Simulation summary

CuFeMnO₄ [Cmcm] / PBE+U / ΔEf -1.5 eV per atom
ordered InSb₀.₅As₀.₅ [I2₁2₁2₁] / PET-OMat-S (machine-learned potential) / ΔEf -0.2 eV per atom